Simulation summary

Compound, Symmetry, System, measured, Functional, Remark, Conduction-band effective mass [m0]
ZnMg4SSe4, #1, under uniaxial strain of -1% in the [001] direction, -, BLYP, -, 0.20
Zn3LiKO4, #8, biaxially strained by +0.5% in the (001) plane, -, DFT (LDA), doubtful: the differences between the cells may be largely numerical noise or rounding, 0.29
Cs2NaNF6, Fm-3m, at 6 GPa, -, DFT-r2SCAN, -, 1.57
C17H10N5O8Se4, #2, -, -, DFT (LDA), doubtful, 6.75
C, #12, under uniaxial strain of -1% in the [100] direction, "unstrained C (diamond, Fd-3m): electron mass 0.386 m_e (single crystal, conductivity, time-resolved cyclotron resonance)", DFT-r2SCAN, -, 0.42
GeSi13, #8, under uniaxial strain of -0.8% in the [010] direction, -, DFT-PBEsol, doubtful, 0.26
wurtzite GaAs, -, under +3.6% shear between [0001] and [1-100], unstrained GaAs (F-43m): electron mass 0.07 m_e (band edge), PBEsol+D3(BJ), -, 0.04
SnPbTe2, #2, -, -, DFT (LDA), doubtful: the gap is so narrow that the bands may be inverted, 0.18
W2Mo2SeTe7, Cm, -, -, rev-vdW-DF2, doubtful, 0.52
C8H18N2Te4, #12, external pressure of 2 GPa, -, rev-vdW-DF2, -, 1.07
GaInCdGeN4, #82, under uniaxial strain of -1% in the [100] direction, -, DFT-PBEsol, -, 0.09
ZnTe, #181, external pressure of 6 GPa, ZnTe (F-43m) at ambient pressure: electron mass 0.12 m_e (weighted average over directions), DFT-PBEsol, -, 0.23
RhYH6, #166, -, -, TASK, -, 0.50
BN, #42, under +4.5% shear between [100] and [010], -, r2SCAN+rVV10, -, 0.45
Cu2HgSiS4, I-42m, -, -, r2SCAN+D3(BJ), -, 0.19
Sr2TeSeV4O16, #12, under uniaxial strain of +0.5% in the [100] direction, -, DFT-r2SCAN, -, 1.12
SnS2, #166, external pressure of 4 GPa, -, DFT-r2SCAN, -, 0.38
AlAgS2, #166, -, -, DFT-HSE06, -, 0.41
Mg2P2O7, #14, -, -, MS1, -, 0.46
NbSc2LiO6, #14, -, -, r2SCAN+D3(BJ), -, 1.42
Cd6S2SeTe3, #8, biaxially strained by -1% in the (001) plane, -, mTASK, -, 0.17
GeHfO3, #221, -, -, TASK, -, 0.32
C14H4Br6N4, P-1, -, -, r2SCAN+D3(BJ)-ATM+SOC, doubtful, 4.99
PoSbBr, #156, -, -, TASK, -, 0.15
Cs2MoOBr5, I4mm, -, -, DFT-PBEsol, -, 1.32
CdS, R3m, -, CdS (P63mc): electron mass 0.2 m_e (0 K), DFT-r2SCAN, -, 0.16
NiMnS2O8, #164, -, -, PBEsol+U, doubtful, 5.55
Cd6S5Te, R3, +1% uniaxial strain along [1-100], -, DFT-HSE06, -, 0.16
thiourea (CH4N2S), Pnma, at 4 GPa, -, rVV10, -, 1.29
Se2S, #1, biaxially strained by -2.4% in the (001) plane, -, rev-vdW-DF2, -, 0.29
N, #63, -, -, rev-vdW-DF2, -, 1.99
InHgTeI, #156, biaxially strained by +1.6% in the (0001) plane, -, DFT (LDA), -, 0.15